Relaxed structures from a DFT study of these cases:
- an O vacancy with added 2 H near the interface of monoclinic HfO2(001) on amorphous SiO2
- an O vacancy near the interface of monoclinic HfO2(001) on amorphous SiO2

They can include metastable forms and reference structures, such as a clean host or a free molecule. Learned potentials proposed many of the starting structures, and made any amorphous part.

A periodic cell (H2Hf50O177Si39, charge +3, net moment 1 μB), relaxed in r2SCAN:
268
Lattice="11.4649 0 0 0.1224 11.5557 0 0 0 26.6217" pbc="T T T"
O 0.545 4.086 0.043
O 10.51 1.816 0.116
O 1.258 6.729 0.137
O 2.961 8.639 0.108
O 7.976 8.805 0.093
O 3.47 11.334 0.074
O 6.207 4.156 0.308
O 2.814 2.303 0.537
O 9.679 5.297 0.505
O 0.652 9.287 0.501
O 7.487 0.247 0.615
O 5.411 7.015 0.739
Hf 5.717 11.398 0.662
Hf 10.033 9.006 0.968
Hf 3.533 6.819 1.137
Hf 0.808 2.224 1.21
Hf 7.815 4.474 1.238
Hf 9.156 0.767 1.399
Hf 4.777 3.185 1.385
Hf 2.455 10.125 1.544
Hf 0.133 5.542 1.587
Hf 6.841 7.967 1.634
O 1.224 0.308 1.772
O 8.357 2.674 1.828
O 3.681 4.896 1.78
O 5.905 9.721 1.891
O 10.713 7.345 2.005
O 5.517 1.451 2.375
O 7.782 6.167 2.44
O 10.175 10.677 2.411
O 0.949 3.782 2.539
O 3.334 8.368 2.59
O 8.65 8.654 2.708
O 10.863 1.744 2.751
O 6.349 4.018 2.829
O 1.757 6.291 2.76
O 3.906 10.968 2.776
O 3.588 2.856 3.246
O 10.35 5.099 3.206
O 8.174 0.544 3.281
O 1.291 9.738 3.268
O 5.913 7.57 3.468
Hf 0.258 0.001 3.655
Hf 7.194 2.287 3.68
Hf 2.669 4.612 3.692
Hf 9.533 6.975 3.698
Hf 4.906 9.362 3.746
Hf 4.024 1.058 4.027
Hf 1.802 7.944 4.131
Hf 8.725 10.299 4.086
Hf 10.906 3.34 4.157
Hf 6.365 5.687 4.155
O 1.985 0.79 4.415
O 8.907 3.014 4.539
O 4.363 5.405 4.474
O 6.714 10.018 4.474
O 11.269 7.542 4.577
O 5.913 1.322 5.048
O 1.352 3.636 5.1
O 8.265 5.937 5.1
O 10.596 10.552 5.052
O 3.69 8.258 5.158
O 11.198 1.476 5.352
O 6.649 3.795 5.391
O 2.099 6.086 5.398
O 9.001 8.396 5.378
O 4.428 10.731 5.35
O 3.647 2.051 5.92
O 10.545 4.423 5.947
O 1.409 8.988 5.918
O 8.334 11.342 5.917
O 6.003 6.62 6.043
Hf 1.647 1.748 6.279
Hf 8.532 4.072 6.339
Hf 10.899 8.638 6.341
Hf 6.341 10.986 6.284
Hf 3.975 6.385 6.352
Hf 9.952 0.431 6.711
Hf 5.373 2.766 6.707
Hf 3.159 9.667 6.728
Hf 0.815 5.086 6.767
Hf 7.742 7.368 6.772
O 4.404 4.549 7.122
O 6.792 9.163 7.125
O 2.189 11.455 7.051
O 9.088 2.289 7.211
O 11.384 6.888 7.272
O 10.93 10.297 7.64
O 6.282 1.072 7.673
O 1.692 3.384 7.711
O 8.623 5.688 7.754
O 4.055 7.981 7.77
O 4.837 10.546 7.931
O 0.155 1.3 7.972
O 7.075 3.644 7.988
O 2.487 5.959 8.029
O 9.4 8.21 8.065
O 8.854 0.087 8.53
O 2.041 9.305 8.506
O 4.342 2.454 8.564
O 11.188 4.73 8.632
O 6.71 7.073 8.676
Hf 7.971 1.895 8.916
Hf 3.383 4.245 8.935
Hf 5.723 8.842 8.932
Hf 1.133 11.108 8.866
Hf 10.297 6.555 9.082
Hf 4.791 0.609 9.258
Hf 0.194 2.914 9.346
Hf 7.174 5.241 9.386
Hf 2.541 7.569 9.432
Hf 9.4 9.842 9.362
O 2.777 0.256 9.683
O 5.159 4.963 9.808
O 7.418 9.558 9.792
O 9.704 2.288 10.048
O 0.573 7.165 10.001
O 11.253 10.206 10.195
O 6.64 0.879 10.275
O 2.079 3.165 10.278
O 9.04 5.384 10.346
O 4.441 7.815 10.408
O 0.568 1.051 10.546
O 7.399 3.353 10.522
O 5.152 10.262 10.531
O 2.884 5.618 10.595
O 9.758 7.99 10.822
O 4.376 1.596 11.083
O 2.144 8.951 11.116
O 11.3 3.876 11.247
O 8.991 10.97 11.179
Hf 2.432 1.325 11.415
O 6.798 6.2 11.504
Hf 9.249 3.736 11.592
Hf 4.801 5.953 11.577
Hf 7.052 10.519 11.641
Hf 10.559 0.248 11.683
Hf 6.198 2.264 11.805
Hf 0.193 8.329 11.755
Hf 3.884 9.449 11.895
Hf 1.575 4.65 11.983
H 2.932 11.13 12.191
O 5.085 3.958 12.401
O 1.555 6.882 12.521
Hf 8.417 7.128 12.478
O 7.498 8.858 12.489
O 11.358 10.215 12.664
O 2.585 2.942 12.804
O 7.228 0.715 12.901
O 9.714 1.64 12.974
O 7.715 3.114 13.032
O 9.446 5.093 13.046
O 4.064 7.697 12.971
O 5.282 10.685 13.047
O 0.796 0.709 13.239
O 3.359 5.341 13.226
O 10.575 7.241 13.279
Si 4.024 3.336 13.519
O 4.899 1.83 13.555
O 0.528 4.856 13.625
Si 2.792 6.836 13.576
Si 8.259 1.732 13.717
H 0.82 1.463 13.849
Si 10.668 5.697 13.968
O 1.649 9.464 14.06
Si 4.936 0.275 14.196
Si 0.572 10.78 14.191
O 8.012 6.896 14.391
O 3.467 0.049 14.765
O 10.567 10.543 14.898
O 3.866 3.604 15.059
O 2.426 7.22 15.092
O 8.08 1.698 15.317
O 5.963 0.276 15.419
O 10.493 5.457 15.548
Si 1.823 8.67 15.514
O 1.238 11.497 15.575
Si 8.12 7.395 15.923
O 9.143 8.649 15.972
O 0.353 8.617 16.144
Si 2.739 11.189 16.083
Si 10.452 9.535 16.171
Si 6.764 1.397 16.285
O 6.667 7.813 16.443
O 2.849 9.583 16.357
O 5.883 2.75 16.493
Si 4.506 3.624 16.542
O 4.697 5.185 16.869
O 8.656 6.315 17.025
Si 10.123 5.652 17.127
O 3.148 0.41 17.362
O 3.372 3.018 17.508
O 10.38 10.355 17.534
O 4.425 7.74 17.631
O 7.119 0.764 17.713
O 11.268 6.614 17.752
Si 5.938 8.328 17.781
O 6.207 9.913 17.829
Si 4.011 6.199 17.946
O 2.408 6.051 17.965
O 10.088 4.378 18.154
Si 2.929 1.699 18.321
O 1.379 1.732 18.735
Si 6.979 11.038 18.706
Si 1.041 6.372 18.772
Si 10.05 10.567 19.096
O 6.478 7.732 19.201
O 8.436 10.604 19.279
O 4.686 5.785 19.358
O 10.657 0.37 19.552
O 3.924 1.591 19.564
O 1.292 7.703 19.63
Si 10.683 4.297 19.697
O 0.611 5.133 19.719
Si 0.322 1.449 19.94
O 5.962 11.343 19.919
O 10.706 9.36 19.959
Si 5.954 6.483 20.081
O 10.978 2.807 20.2
O 7.186 5.469 20.281
Si 0.698 8.902 20.505
O 1.787 10.114 20.456
Si 4.777 0.756 20.645
O 9.663 4.918 20.789
O 1.178 0.983 21.249
O 5.713 1.784 21.453
Si 8.213 5.039 21.453
O 5.389 6.883 21.561
Si 2.191 11.216 21.59
O 3.789 11.527 21.555
O 5.114 4.245 22.047
O 7.662 3.618 22.064
O 0.553 8.444 22.058
Si 6.166 3.038 22.326
Si 4.996 5.75 22.638
O 8.235 6.193 22.623
O 1.721 10.592 23.036
O 3.525 5.912 23.256
Si 0.772 9.306 23.398
O 6.043 2.509 23.87
O 5.991 5.843 23.913
Si 7.399 6.603 23.957
O 10.808 9.735 24.004
O 7.129 8.167 24.234
O 10.174 0.644 24.326
O 1.704 4.525 24.331
O 11.147 2.969 24.425
O 8.306 10.405 24.51
O 3.539 1.495 24.592
Si 3.158 5.102 24.595
O 1.431 8.389 24.565
O 10.764 5.523 24.735
Si 9.841 10.722 24.807
Si 4.84 2.456 24.911
Si 0.303 4.316 25.046
O 4.178 3.938 25.055
Si 11.091 1.586 25.206
O 8.188 6.038 25.269
Si 7.297 9.396 25.277
O 1.148 1.113 25.688
Si 9.718 6.214 25.747
O 5.967 10.174 25.73
O 3.179 6.155 25.844
Si 2.786 1.118 25.976
O 10.21 7.705 26.023
Si 1.479 8.258 26.149
O 5.256 1.826 26.369
O 10.008 10.739 26.436

A periodic cell (H2Hf50O177Si39, charge +4), relaxed in r2SCAN:
268
Lattice="11.4649 0 0 0.1224 11.5557 0 0 0 26.6217" pbc="T T T"
O 10.528 1.82 0.106
O 0.543 4.086 0.055
O 2.901 8.64 0.12
O 7.968 8.816 0.104
O 3.494 11.333 0.082
O 1.165 6.751 0.185
O 6.196 4.136 0.275
O 2.823 2.294 0.526
O 9.665 5.299 0.517
O 0.6 9.326 0.485
O 7.474 0.277 0.619
Hf 5.674 11.4 0.707
O 5.43 6.972 0.8
Hf 10.015 9.004 0.99
Hf 3.511 6.788 1.073
Hf 0.815 2.236 1.214
Hf 7.804 4.488 1.234
Hf 9.184 0.78 1.403
Hf 4.745 3.183 1.391
Hf 0.14 5.564 1.584
Hf 2.437 10.117 1.552
Hf 6.847 7.967 1.662
O 1.223 0.317 1.776
O 8.334 2.674 1.789
O 3.652 4.877 1.77
O 5.898 9.717 1.886
O 10.677 7.355 2.011
O 5.512 1.438 2.359
O 10.167 10.681 2.405
O 0.946 3.777 2.548
O 7.781 6.159 2.453
O 3.329 8.371 2.587
O 10.842 1.746 2.738
O 8.636 8.661 2.722
O 6.335 4.017 2.81
O 1.755 6.287 2.769
O 3.912 10.974 2.757
O 3.592 2.85 3.244
O 10.35 5.108 3.22
O 8.173 0.556 3.272
O 1.277 9.737 3.263
O 5.928 7.583 3.492
Hf 0.252 0.006 3.659
Hf 7.181 2.291 3.685
Hf 2.66 4.614 3.697
Hf 9.531 6.973 3.715
Hf 4.888 9.356 3.747
Hf 4.011 1.05 4.035
Hf 1.806 7.939 4.13
Hf 8.712 10.307 4.094
Hf 10.902 3.35 4.157
Hf 6.359 5.684 4.164
O 1.979 0.785 4.416
O 8.895 3.024 4.518
O 4.359 5.408 4.468
O 6.702 10.031 4.466
O 11.269 7.544 4.577
O 5.905 1.324 5.04
O 1.35 3.637 5.103
O 8.259 5.936 5.111
O 10.589 10.557 5.051
O 3.688 8.255 5.16
O 11.192 1.478 5.346
O 4.416 10.732 5.344
O 6.641 3.792 5.381
O 2.096 6.086 5.398
O 8.997 8.399 5.383
O 3.639 2.046 5.92
O 10.539 4.416 5.949
O 1.406 8.993 5.913
O 8.325 11.345 5.916
O 5.999 6.612 6.049
Hf 1.638 1.749 6.285
Hf 8.525 4.074 6.339
Hf 10.898 8.638 6.342
Hf 6.332 10.983 6.285
Hf 3.971 6.384 6.357
Hf 9.948 0.431 6.712
Hf 5.365 2.765 6.708
Hf 3.151 9.667 6.732
Hf 0.811 5.085 6.77
Hf 7.738 7.367 6.777
O 4.394 4.544 7.118
O 6.785 9.162 7.12
O 2.182 11.456 7.053
O 9.077 2.286 7.199
O 11.381 6.888 7.271
O 10.925 10.297 7.643
O 6.275 1.07 7.669
O 1.685 3.382 7.712
O 8.62 5.683 7.759
O 4.049 7.979 7.772
O 4.831 10.545 7.928
O 0.147 1.3 7.969
O 7.067 3.643 7.981
O 2.482 5.957 8.03
O 9.396 8.208 8.068
O 8.85 0.088 8.529
O 2.034 9.303 8.507
O 4.338 2.453 8.562
O 11.183 4.729 8.632
O 6.708 7.074 8.676
Hf 7.965 1.895 8.912
Hf 3.378 4.242 8.936
Hf 5.717 8.841 8.933
Hf 1.128 11.108 8.867
Hf 10.295 6.553 9.081
Hf 4.786 0.607 9.258
Hf 0.189 2.914 9.347
Hf 7.168 5.24 9.386
Hf 2.538 7.568 9.433
Hf 9.398 9.843 9.361
O 2.773 0.254 9.681
O 5.153 4.963 9.803
O 7.415 9.556 9.791
O 9.698 2.297 10.038
O 0.569 7.163 10.005
O 11.253 10.199 10.203
O 6.639 0.877 10.273
O 2.075 3.164 10.279
O 9.033 5.396 10.36
O 4.437 7.815 10.406
O 0.562 1.049 10.547
O 7.396 3.354 10.517
O 5.151 10.261 10.531
O 2.88 5.618 10.597
O 9.753 7.989 10.825
O 4.374 1.595 11.081
O 2.142 8.947 11.12
O 11.296 3.877 11.247
O 8.991 10.967 11.179
Hf 2.431 1.324 11.413
O 6.793 6.199 11.494
Hf 9.245 3.732 11.588
Hf 4.796 5.951 11.576
Hf 7.051 10.517 11.64
Hf 10.559 0.239 11.688
Hf 6.196 2.261 11.803
Hf 0.196 8.325 11.755
Hf 3.885 9.446 11.896
Hf 1.574 4.647 11.982
H 2.932 11.129 12.191
O 5.083 3.957 12.398
Hf 8.425 7.119 12.439
O 1.554 6.881 12.53
O 7.503 8.848 12.481
O 11.357 10.21 12.682
O 2.583 2.939 12.803
O 7.228 0.711 12.9
O 9.716 1.635 12.972
O 7.716 3.11 13.027
O 4.067 7.69 12.967
O 5.285 10.681 13.049
O 9.435 5.092 13.052
O 0.804 0.709 13.24
O 3.357 5.335 13.228
O 10.573 7.236 13.275
Si 4.023 3.334 13.517
O 4.9 1.827 13.552
O 0.521 4.849 13.624
Si 2.797 6.832 13.578
Si 8.261 1.729 13.714
H 0.829 1.467 13.846
Si 10.664 5.694 13.964
O 1.669 9.473 14.066
Si 4.941 0.274 14.195
Si 0.593 10.787 14.192
O 8.011 6.899 14.376
O 3.475 0.047 14.773
O 10.586 10.557 14.918
O 3.864 3.595 15.059
O 2.443 7.223 15.096
O 8.086 1.697 15.314
O 5.969 0.277 15.42
O 10.491 5.449 15.547
Si 1.842 8.672 15.517
O 1.249 11.506 15.581
Si 8.125 7.396 15.906
O 9.158 8.644 15.94
O 0.366 8.609 16.138
Si 2.75 11.194 16.093
Si 10.47 9.522 16.168
Si 6.77 1.401 16.281
O 6.68 7.832 16.431
O 2.854 9.589 16.373
O 5.891 2.755 16.489
Si 4.513 3.626 16.537
O 4.703 5.192 16.849
O 8.665 6.323 17.014
Si 10.13 5.646 17.126
O 3.159 0.419 17.371
O 3.387 3.029 17.516
O 10.371 10.315 17.544
O 4.441 7.742 17.628
O 7.126 0.769 17.712
O 11.283 6.604 17.742
Si 5.951 8.331 17.778
O 6.213 9.919 17.83
Si 4.031 6.199 17.939
O 2.427 6.06 17.978
O 10.081 4.382 18.163
Si 2.942 1.71 18.327
O 1.392 1.745 18.744
Si 6.984 11.048 18.704
Si 1.052 6.362 18.773
Si 10.048 10.564 19.104
O 6.509 7.729 19.185
O 4.726 5.774 19.338
O 8.437 10.615 19.287
O 10.675 0.365 19.528
O 3.932 1.602 19.576
O 1.27 7.694 19.638
Si 10.69 4.293 19.702
O 0.626 5.114 19.706
Si 0.331 1.45 19.938
O 5.96 11.341 19.914
O 10.702 9.366 19.979
Si 5.99 6.478 20.067
O 10.973 2.798 20.2
O 7.225 5.472 20.276
Si 0.693 8.893 20.521
O 1.79 10.098 20.467
Si 4.779 0.756 20.649
O 9.693 4.925 20.806
O 1.171 0.963 21.252
O 5.732 1.766 21.459
Si 8.238 5.037 21.46
O 5.416 6.879 21.54
Si 2.193 11.203 21.598
O 3.789 11.524 21.556
O 5.151 4.237 22.018
O 7.691 3.608 22.059
O 0.535 8.443 22.073
Si 6.195 3.03 22.319
Si 5.003 5.742 22.607
O 8.242 6.186 22.639
O 1.73 10.578 23.046
O 3.527 5.892 23.2
Si 0.77 9.3 23.413
O 6.071 2.504 23.865
O 5.983 5.838 23.898
Si 7.39 6.592 23.962
O 10.811 9.756 24.021
O 10.17 0.669 24.328
O 7.12 8.161 24.25
O 11.211 2.981 24.418
O 1.724 4.614 24.373
O 8.303 10.4 24.494
O 3.577 1.457 24.598
Si 3.207 5.157 24.6
O 1.395 8.371 24.583
O 10.745 5.517 24.748
Si 9.831 10.746 24.796
Si 4.857 2.455 24.894
O 4.169 3.913 25.008
Si 0.328 4.342 25.058
Si 11.115 1.6 25.196
O 8.165 6.025 25.285
Si 7.302 9.395 25.282
O 1.161 1.09 25.672
O 5.992 10.208 25.743
O 3.341 6.181 25.816
Si 9.699 6.206 25.756
Si 2.791 1.105 25.97
O 10.156 7.717 26.015
Si 1.416 8.235 26.171
O 5.276 1.844 26.37
O 9.949 10.765 26.438

A periodic cell (H2Hf50O177Si39), relaxed in r2SCAN:
268
Lattice="11.4649 0 0 0.1224 11.5557 0 0 0 26.6217" pbc="T T T"
O 10.491 1.855 0.105
O 0.519 4.101 0.06
O 2.887 8.661 0.107
O 7.938 8.851 0.106
O 3.45 11.341 0.087
O 1.175 6.75 0.218
O 6.163 4.182 0.292
O 2.784 2.318 0.509
O 9.643 5.335 0.521
O 0.594 9.335 0.524
O 7.462 0.271 0.622
Hf 5.688 11.428 0.677
O 5.457 7.029 0.779
Hf 3.545 6.801 0.98
Hf 9.998 9.044 0.981
Hf 0.782 2.26 1.221
Hf 7.764 4.522 1.237
Hf 9.129 0.814 1.405
Hf 4.736 3.216 1.377
Hf 0.135 5.609 1.588
Hf 2.416 10.127 1.559
Hf 6.827 8.019 1.682
O 1.198 0.342 1.775
O 8.315 2.717 1.8
O 3.615 4.912 1.752
O 5.856 9.759 1.886
O 10.64 7.385 2.004
O 5.484 1.476 2.354
O 10.142 10.72 2.407
O 0.925 3.801 2.544
O 7.757 6.198 2.462
O 3.302 8.388 2.582
O 10.822 1.78 2.736
O 8.622 8.704 2.726
O 6.303 4.057 2.813
O 1.695 6.308 2.816
O 3.866 11.002 2.782
O 3.566 2.887 3.241
O 10.338 5.152 3.233
O 8.154 0.595 3.288
O 1.26 9.773 3.284
O 5.907 7.624 3.507
Hf 0.225 0.039 3.658
Hf 7.155 2.333 3.68
Hf 2.635 4.65 3.699
Hf 9.51 7.01 3.715
Hf 4.849 9.389 3.755
Hf 3.986 1.087 4.034
Hf 1.786 7.967 4.139
Hf 8.685 10.34 4.105
Hf 10.88 3.387 4.154
Hf 6.333 5.726 4.167
O 1.949 0.827 4.408
O 8.867 3.085 4.491
O 4.334 5.447 4.461
O 6.671 10.073 4.455
O 11.239 7.597 4.572
O 5.882 1.355 5.03
O 1.326 3.677 5.098
O 8.236 5.972 5.111
O 10.571 10.588 5.061
O 3.664 8.293 5.17
O 11.16 1.509 5.327
O 6.611 3.825 5.369
O 2.079 6.125 5.408
O 8.966 8.433 5.381
O 4.389 10.765 5.353
O 3.612 2.064 5.927
O 10.513 4.434 5.95
O 1.381 9.001 5.94
O 8.302 11.338 5.932
O 5.977 6.631 6.056
Hf 1.603 1.756 6.294
Hf 8.495 4.102 6.329
Hf 6.302 11.006 6.292
Hf 3.945 6.412 6.369
Hf 10.866 8.675 6.355
Hf 9.933 0.463 6.722
Hf 5.333 2.797 6.706
Hf 0.785 5.12 6.773
Hf 7.72 7.392 6.787
Hf 3.114 9.709 6.761
O 2.134 11.469 7.038
O 8.986 2.282 7.109
O 4.363 4.572 7.105
O 6.747 9.175 7.107
O 11.348 6.923 7.249
O 6.232 1.095 7.648
O 1.673 3.407 7.698
O 10.892 10.317 7.678
O 8.596 5.702 7.758
O 4.03 7.993 7.781
O 0.113 1.337 7.926
O 4.812 10.56 7.934
O 7.034 3.685 7.961
O 2.458 5.973 8.03
O 9.365 8.233 8.063
O 8.838 0.142 8.53
O 4.361 2.512 8.576
O 11.163 4.79 8.597
O 2.046 9.342 8.553
O 6.688 7.089 8.68
Hf 7.925 1.938 8.886
Hf 5.695 8.858 8.939
Hf 1.09 11.134 8.949
Hf 3.348 4.258 8.955
Hf 10.256 6.571 9.079
Hf 4.765 0.638 9.272
Hf 0.196 2.963 9.316
Hf 7.129 5.25 9.394
Hf 2.526 7.577 9.446
Hf 9.41 9.897 9.36
O 2.747 0.404 9.541
O 9.626 2.537 9.839
O 5.119 4.99 9.806
O 7.415 9.564 9.762
O 0.556 7.14 9.964
O 6.68 0.859 10.249
O 2.077 3.212 10.288
O 11.271 10.017 10.255
O 8.979 5.417 10.37
O 4.45 7.807 10.415
O 0.354 1.229 10.472
O 7.317 3.364 10.509
O 5.134 10.263 10.525
O 2.857 5.645 10.62
O 9.723 7.911 10.823
O 4.38 1.506 11.11
O 2.145 8.835 11.148
O 11.272 3.935 11.22
O 9.044 10.923 11.189
Hf 2.306 1.179 11.361
Hf 9.228 3.713 11.539
O 6.754 6.173 11.522
Hf 4.759 5.933 11.601
Hf 7.084 10.493 11.615
Hf 10.714 0.089 11.707
Hf 0.17 8.264 11.727
Hf 6.167 2.206 11.779
Hf 3.872 9.436 11.894
Hf 1.575 4.59 11.987
H 3.021 11.122 12.228
O 5.033 3.888 12.4
Hf 8.421 7.071 12.423
O 7.529 8.815 12.456
O 1.502 6.851 12.586
O 2.535 2.866 12.813
O 11.429 10.048 12.772
O 7.245 0.659 12.889
O 9.747 1.606 12.886
O 7.717 3.062 12.994
O 4.044 7.678 12.986
O 9.413 5.031 13.051
O 5.336 10.584 13.069
O 3.338 5.33 13.232
O 0.818 0.654 13.277
O 10.539 7.173 13.284
Si 3.991 3.188 13.481
O 4.893 1.729 13.574
Si 8.305 1.687 13.64
O 0.502 4.772 13.64
Si 2.772 6.814 13.585
H 0.768 1.432 13.857
Si 10.647 5.629 13.946
Si 4.979 0.176 14.195
O 1.792 9.486 14.151
Si 0.65 10.746 14.228
O 8.018 6.854 14.38
O 10.626 10.6 14.947
O 3.694 11.449 14.879
O 3.866 3.532 15.021
O 2.453 7.185 15.13
O 8.141 1.669 15.261
O 6.044 0.216 15.397
O 10.478 5.395 15.548
Si 1.849 8.629 15.558
O 1.308 11.489 15.629
Si 8.15 7.394 15.877
O 9.126 8.689 15.909
O 0.335 8.568 16.096
Si 10.464 9.523 16.141
Si 6.83 1.364 16.221
Si 2.78 11.112 16.161
O 5.926 2.709 16.445
O 6.693 7.786 16.422
Si 4.537 3.57 16.477
O 2.801 9.515 16.52
O 4.709 5.138 16.809
O 8.719 6.38 17.038
Si 10.152 5.645 17.115
O 3.191 0.347 17.445
O 3.427 2.97 17.481
O 4.479 7.689 17.644
O 10.4 10.273 17.551
O 7.175 0.743 17.671
O 11.345 6.561 17.729
Si 5.99 8.289 17.77
O 6.253 9.877 17.829
Si 4.074 6.14 17.922
O 2.472 6.012 18.021
O 10.076 4.396 18.186
Si 2.972 1.682 18.329
O 1.417 1.748 18.738
Si 7.013 11.033 18.673
Si 1.084 6.333 18.785
Si 10.076 10.537 19.097
O 6.549 7.685 19.18
O 4.8 5.691 19.299
O 8.461 10.61 19.286
O 10.704 0.343 19.518
O 3.944 1.63 19.599
Si 10.698 4.28 19.713
O 0.64 5.093 19.725
O 1.286 7.664 19.66
Si 0.355 1.43 19.926
O 5.971 11.35 19.864
O 10.719 9.347 19.994
Si 6.029 6.427 20.05
O 10.985 2.775 20.185
O 7.269 5.432 20.284
Si 0.71 8.874 20.535
O 1.813 10.074 20.467
Si 4.809 0.754 20.636
O 9.718 4.891 20.849
O 1.205 0.949 21.235
O 5.783 1.746 21.443
Si 8.258 5.022 21.498
O 5.42 6.841 21.503
O 3.82 11.504 21.533
Si 2.22 11.184 21.594
O 5.174 4.212 21.994
O 7.706 3.598 22.105
O 0.558 8.437 22.089
Si 6.204 3.007 22.337
Si 5.004 5.715 22.588
O 8.247 6.201 22.638
O 1.758 10.564 23.039
O 3.519 5.857 23.14
Si 0.763 9.311 23.433
O 6.038 2.455 23.861
O 5.991 5.837 23.865
Si 7.385 6.616 23.968
O 10.799 9.82 23.965
O 7.106 8.179 24.243
O 10.13 0.708 24.327
O 11.211 3.005 24.42
O 1.717 4.655 24.383
O 8.292 10.411 24.493
O 3.522 1.445 24.583
Si 3.215 5.181 24.59
O 1.347 8.386 24.616
O 10.73 5.536 24.754
Si 9.817 10.771 24.806
Si 4.808 2.435 24.888
O 4.158 3.902 24.938
Si 0.325 4.371 25.07
Si 11.084 1.626 25.205
O 8.163 6.043 25.273
Si 7.275 9.421 25.289
O 1.123 1.089 25.666
O 3.446 6.223 25.743
O 5.948 10.218 25.71
Si 9.694 6.246 25.767
Si 2.756 1.111 25.976
O 10.145 7.756 26.003
Si 1.387 8.232 26.215
O 5.227 1.843 26.358
O 9.979 10.783 26.424
